DFT results

non-crystalline In2O3, In atom (bonded to 6 O at 2.07 to 2.34 Å) (the higher in coupling of 2 such), quenched sample no. 1, free of defects
functional: r2SCAN with semicore states
remark: such values missed their lab check, which had only other elements; a learned potential made the glass
quadrupole coupling C_Q of ¹¹⁵In: 266 MHz

a-InGaZnO (In:Ga:Zn = 1:2:1), O atom (bonded to 1 In, 1 Ga and 1 Zn at 1.85 to 2.09 Å), quenched sample no. 2, free of defects
functional: r2SCAN with semicore states
remark: such values missed their lab check; a learned potential made the glass
quadrupole coupling C_Q of ¹⁷O: 5.09 MHz

reaction Ru(cod)(CO)2* → Ru(CO)2* + cod* on Ru(0001), cod: 1,5-cyclooctadiene
functional: harmonic transition-state theory on optB88-vdW//rev-vdW-DF2
remark: the same calculation in rev-vdW-DF2 missed its lab check on barriers; a much lower path may exist; DFT didn't follow the whole path; the saddle is mainly another motion than the bond's breaking
log10 of the forward rate constant in s⁻¹ (200 °C): -4.2
log10 of the forward rate constant in s⁻¹ (300 °C): -0.9
log10 of the forward rate constant in s⁻¹ (400 °C): 1.4
log10 of the backward rate constant in s⁻¹ (300 °C, per site at unit coverages): 0.1

gaseous CHBrI⁻, singlet, anion of: bromoiodomethyl radical
functional: ωB97X-D3(BJ)
Hirshfeld charge on the C atom: -0.35 e
Hirshfeld charge on the H atom: -0.01 e
Hirshfeld charge on the Br atom: -0.30 e
Hirshfeld charge on the I atom: -0.33 e

gas-phase reaction Zn(OtBu)2 + HF → ZnF(OtBu) + tBuOH
functional: transition-state theory on ωB97M-V//PBE0-D3(BJ)
remark: not checked against measurements; the saddle lies below the separated products; the reactants first form a complex; the barrier from the reactants' complex may be much higher
log10 of the rate per molecule in s⁻¹ under 100 Pa of the co-reactant (400 °C): 6.4

tetragonal (P42/nmc) phase of HfO2 with cation-site Y on 12.5% of cation sites and anion-site F on 6.25% of anion sites, 0 GPa, Hf28Y4O60F4 quasirandom supercell, single configuration
functional: r2SCAN+rVV10
remark: the tetragonal cell is distorted, and is tetragonal only on average
density: 9.779 g/cm³
effective polar phonon frequency: 218 cm-1

hydroxylated monoclinic ZrO2(-111), with 4.5 bridging OH per nm², reaction O-H* + Mo(NMe2)4 → O-Mo(NMe2)3* + HNMe2 (Mo(NMe2)4 = tetrakis(dimethylamido)molybdenum), 1.33 nm² cell
functional: optB88-vdW//r2SCAN+rVV10
remark: not checked against measurements
reaction energy (from the separated reactants to the separated products): -1.43 eV
reaction energy (from the separated reactants to the separated products, with the surface annealed): -1.64 eV

a free-standing (110) film of 3 cation layers cut from monoclinic (P21/c) Hf0.5Zr0.5O2, Hf and Zr in alternate planes, bare
functional: LDA on r2SCAN+rVV10 geometries
remark: not checked against measurements; it may have no barrier to the lower form; only metastable
surface energy (mean of both faces): 2.03 J/m²
energy relative to the bulk monoclinic (P21/c) phase: 1614.5 meV per cation
magnitude of the difference between its faces' vacuum levels: 0.03 eV